formula & space group & case & functional & result \\
\hline
(11$\bar{2}$0)-oriented Zr$_{3}$C surface & R$\bar{3}$m, No. 166 & 8.1 Å slab & DFT (LDA) & work function 3.4 eV \\
Pd$_{9}$Cu$_{2}$Bi & P4/mmm, No. 123 & neutral Pd vacancy defect (Vac$_{Pd}$) (site 3 of 4), cell size N$_{atoms}$ = 24 & hybrid DFT (HSE06) & average DOS within approximately ±0.4 eV of the Fermi level 0.556 states/eV per atom \\